Task: estimate the r²SCAN+rVV10 result for ZnGaAlTe3Se in P1.
Answer: minimum aluminum–selenium bond distance d_min 2.41 Å, minimum gallium–selenium bond distance d_min 2.45 Å, minimum zinc–selenium bond distance d_min 2.48 Å and minimum gallium–tellurium bond distance d_min 2.62 Å

Task: estimate the DFT (r2SCAN) result for monoclinic Cu2SiS3.
Answer: n(Cu 3d) per atom summed over filled states 9.8, band center ε_3d − E_VBM of occupied Cu states -1.99 eV, n(Si 3p) per atom summed over filled states 2.2, n(S 3p) per atom summed over filled states 4.8 and band center ε_3p − E_VBM of occupied S states -4.69 eV